With HISS, we obtain for V_N near the Al2O3/Al0.25Ga0.75N(0001) interface (depth 3.5 Å in Al0.25Ga0.75N, interface 2 = N-polar (000-1) Al0.25Ga0.75N meeting Al2O3, 4 Ga nearest neighbours) (remark: one site in one model; not converged with the cell's size; the same calculation in HSE06 missed its lab check) a Hubbard U of the defect level, U_eff, with q = +2 as the middle charge state of -0.24 eV.

With HISS, we obtain for interstitial hydrogen near the interface between amorphous La2O3 and the underlying amorphous SiO2 (z = 4.0 Å into a-La2O3 (z = 0 at interface 1), nearest bonded atoms 1 O at q = +2 and 2 La at q = -1) (remark: one site in one model; the H stays a proton, with its electrons on the stack's own atoms; a charge may be bound only by the small cell; its depth differs with its charge; the same calculation in HSE06 missed its lab check) a Hubbard U of the defect level, U_eff, with q = 0 as the middle charge state of -1.80 eV.